PBE run on InScO3 (space group No. 155), -4.5% biaxial strain in the (0001) plane finished: volume = 12.0 Å³ per atom
r2SCAN run on ZnPdLa4O8 (space group No. 12) (remark: doubtful: it includes the strain energy of another functional's geometry) finished: energy of formation = -2.82 eV per atom